Simulation summary

At the RPBE at r²SCAN's lattice level, the complex formed by a nitrogen-site vacancy and beryllium incorporated on the aluminum sublattice in w-AlN (charge +2, Cs symmetry, atom: the defect's Be, with 3 N as neighbours) shows an Einstein frequency along the stiffest axis (all other atoms fixed, 72-site supercell, single k-point) of 713 1/cm.
According to r2SCAN meta-GGA, the complex formed by oxygen incorporated on the nitrogen sublattice and oxygen incorporated on the nitrogen sublattice in h-BN (P6$_3$/mmc, no. 194) (at the measured lattice, charge -1, C1 symmetry, atom: the defect's O with the shorter distance to its nearest B, with 2 B as neighbours) has a highest single-atom vibrational wavenumber with all other atoms frozen of 959 1/cm, an Einstein wavenumber along the intermediate principal axis (all other atoms fixed) of 687 1/cm and a lowest vibrational wavenumber from the single-atom partial Hessian (all other atoms frozen) of 322 1/cm.
According to HSE06 at r²SCAN's lattice, Ga on Si's site next to P on Si's site in 4H-SiC (P63mc) (4H polytype, charge 0, Cs symmetry, atom: the defect's P, with 4 C as neighbours) has a highest single-atom vibrational wavenumber with all other atoms frozen of 544 1/cm.
At the HSE06 at r²SCAN's lattice level, the complex formed by nitrogen incorporated on the oxygen sublattice and gallium incorporated on the aluminum sublattice in theta-Al$_2$O$_3$ (C2/m, no. 12) (charge -1, at a 4-fold site of O, Cs symmetry, atom: the defect's N, with 1 Ga and 3 Al as neighbours) shows a highest single-atom vibrational wavenumber with all other atoms frozen of 868 1/cm.
At the r2SCAN meta-GGA level, N on O's site next to interstitial Zn in wurtzite ZnO (P63mc) (charge +1, C1 symmetry, atom: the defect's N, with 5 Zn as neighbours) shows a highest single-atom vibrational wavenumber with all other atoms frozen of 620 1/cm, an Einstein wavenumber along the intermediate principal axis (all other atoms fixed) of 558 1/cm and a lowest vibrational wavenumber from the single-atom partial Hessian (all other atoms frozen) of 496 1/cm.
According to r2SCAN meta-GGA, N on O's site next to Sr on Hf's site in HfZrO4 (Pc) (polar orthorhombic phase, Hf and Zr in alternate (001) planes, charge +1, at a 3-fold site of O, C1 symmetry, atom: the defect's N, with 2 O, 1 Zr, 1 Sr and 1 Hf as neighbours) has a highest single-atom vibrational wavenumber with all other atoms frozen of 740 1/cm, an Einstein wavenumber along the intermediate principal axis (all other atoms fixed) of 632 1/cm and a lowest vibrational wavenumber from the single-atom partial Hessian (all other atoms frozen) of 455 1/cm.
At the r2SCAN meta-GGA level, the complex formed by selenium incorporated on the arsenic sublattice and nitrogen incorporated on the arsenic sublattice in ZB GaAs (charge +1, Cs symmetry, atom: the defect's N, with 4 Ga as neighbours) shows a highest single-atom vibrational wavenumber with all other atoms frozen of 464 1/cm, an Einstein wavenumber along the intermediate principal axis (all other atoms fixed) of 435 1/cm and a lowest vibrational wavenumber from the single-atom partial Hessian (all other atoms frozen) of 421 1/cm.
At the r2SCAN meta-GGA level, the complex formed by an oxygen-site vacancy and nitrogen incorporated on the oxygen sublattice in zircon-type HfSiO$_4$ (charge +2, Cs symmetry, atom: the defect's N, with 1 Si and 2 Hf as neighbours) shows a highest single-atom vibrational wavenumber with all other atoms frozen of 764 1/cm, an Einstein wavenumber along the intermediate principal axis (all other atoms fixed) of 483 1/cm and a lowest vibrational wavenumber from the single-atom partial Hessian (all other atoms frozen) of 376 1/cm.